α-gallium(III) nitride, Ir interstitial, charge +2, spin 1/2, about Cs symmetry, nucleus: Ga with 3 N at 1.86 to 2.08 Å and 1 Ir at 2.33 Å, 2.33 Å from the atom with the most spin, mean of 2 alike
functional: HSE06
remark: this charge is never the stable one
quadrupole coupling eQVzz/h of ⁶⁹Ga: 62.7 MHz
field-gradient asymmetry η: 0.71
net spin on the atom (in its Voronoi cell): -0.001 electrons
net s spin on the atom (in its PAW sphere): -0.001 electrons
net d spin on the atom (in its PAW sphere): -0.001 electrons

extra O atom at an interstitial site near the amorphous HfO2/amorphous In2O3 interface, 1.1 Å into the amorphous In2O3 from interface 2, bonded to 2 In + 1 O at charge +2, bonded to 1 Hf + 3 In at charge -2
functional: HSE06
remark: one site in one model; its depth differs with its charge
net spin moment (charge state +1): 1 μB
length of the O atom's shortest bond, to O (charge state +1): 1.296 Å
intrinsic atomic orbital (IAO) charge of the O atom (charge state +1): -0.18 e
largest Hirshfeld spin of one atom, on O (charge state +1): 0.48 μB

interstitial Y in amorphous SiOCN containing 11% H, q = +1 e, averaged over the simulation cells
functional: r2SCAN+rVV10 on r2SCAN geometries
remark: not checked against measurements; the glass is a bond-switching model; an electronic state is unsure; a lower path may be missing
barrier to migrate 10 Å from its lowest site: 3.35 eV

bilayer of MoSiGeN4 (N-Si-N-Mo-N-Ge-N from the bottom) on MoSi2N4 in AbBcBbA BcCaCcB stacking, stacking sequence read from the bottom up, capital letters denote anions, lattice-matched by strain
functional: rev-vdW-DF2 with spin-orbit coupling
remark: not checked against measurements
valence band maximum relative to the vacuum above (at Γ): -5.911 eV
share of the valence band maximum on layer 1 from the bottom: 93 %
share of the valence band maximum on layer 2 from the bottom: 7 %
conduction band minimum relative to the vacuum above (at K): -4.519 eV
share of the conduction band minimum on layer 1 from the bottom: 0.00 %
share of the conduction band minimum on layer 2 from the bottom: 100 %

bilayer of GaSe-type GaInS2 (S-Ga-In-S from the bottom) on ZrS2 in AbC CbbC stacking, stacking sequence read from the bottom up, capital letters denote anions, lattice-matched by strain
functional: LDA
remark: not checked against measurements
energy relative to AbC AccA stacking: 62.90 meV per unit cell
interlayer spacing between the facing atomic planes: 3.485 Å
electrostatic potential step (vacuum above minus below): -179.7 mV

the reaction TiCpCl3* → TiCpCl2* + Cl* on Al-terminated Al3Ti(110) precovered with 7.1 CH3 per nm², 1.4 nm² cell
functional: harmonic transition-state theory on r2SCAN+rVV10//rev-vdW-DF2
remark: the same calculation in rev-vdW-DF2 missed its lab check on clean surfaces' barriers; an adsorbed state may be short-lived; the layer has a lower arrangement that the search missed; the saddle has no imaginary mode on a rigid slab; the program warned about an electronic state; the search may have missed a lower arrangement of the layer; the layer is metastable; may be too fast, as any rise to the separated fragments isn't counted
log10 of the forward rate constant in s⁻¹ (200 °C): 5.0
log10 of the forward rate constant in s⁻¹ (300 °C): 6.4
log10 of the forward rate constant in s⁻¹ (400 °C): 7.4

a single Au adatom at a B step (with a triangular microfacet) of Hf(0001)
functional: transition-state theory on RPBE with PBEsol's prefactor
remark: the same calculation in r2SCAN+rVV10 missed its lab check on barriers
rate per path of hopping along the step's foot (25 °C): 3.4e+06 s⁻¹
rate per path of hopping along the step's foot (100 °C): 4.2e+07 s⁻¹
rate per path of hopping along the step's foot (250 °C): 7.2e+08 s⁻¹
rate per path of hopping along the step's foot (400 °C): 3.5e+09 s⁻¹

In-Ga-O in the amorphous phase (In:Ga at. ratio 2:1), O atom (bonded to 2 In and 1 Ga at 1.85 to 2.32 Å), undefected host, quenched structure no. 4
functional: r²SCAN
remark: such values missed their lab check; a learned potential made the glass
quadrupole coupling C_Q of ¹⁷O: 4.71 MHz
field-gradient asymmetry η: 0.62

hydroxylated monoclinic ZrO2 (-111) facet with 4.5 μ-OH groups per nm², C atom (in C16H41HfN4; bonded to 3 H and C; one of 8 alike) of reacted Hf(NEt2)4 (turned into C16H41HfN4 (with H from the slab, on O)), surface coverage 0.56 nm⁻²
functional: r2SCAN ΔSCF on r2SCAN+rVV10 geometries
remark: its lab check passed, but had no case like this; other products may be lower
core-level C 1s binding energy (from the vacuum level of the adsorbate-free surface, calibrated to one measured line): 289.66 eV

fourth transition state in the aqueous cleavage of the Si-N bond of Si(NH2)2-NH in the ring Si(NH2)2NH(SiH2NH) (a cluster model of silicon nitride) by water (helped by H3PO4), 3 further explicit waters, etchant at 1 mol/L, associative path; at this point: H transfer
functional: ωB97M-V/SMD//B3LYP-D4
Si-N Wiberg bond order (bond to the leaving group): 0.81
intrinsic atomic orbital charge on the central Si: 1.75 e
intrinsic atomic orbital charge on the leaving N: -1.18 e

cubic indium(III) phosphide (No. 216), substitutional Ag on the In site, most favourable atomic arrangement for each defect charge
functional: DD-r2SCAN
relaxation volume (charge 0): -5.3 Å³
slope of the formation energy with tensile biaxial strain in the (001) plane (charge 0): 21 meV/%
slope of the formation energy with tensile strain under uniaxial stress along [110] (charge 0, minimum over orientations): 0 meV/%
slope of the formation energy with tensile strain under uniaxial stress along [110] (charge 0, maximum over orientations): 21 meV/%

an extra Ni atom in amorphous La2Hf2O7, charge +1, mean over cells
functional: r²SCAN
remark: a learned potential made the glass
Bader charge of Ni (at the transition state of migration): 0.71 e
net spin moment (at the transition state of migration): 1 μB
distance from Ni to its nearest atom (at the transition state of migration): 1.86 Å
strain energy of the glass (at the transition state of migration): 1.37 eV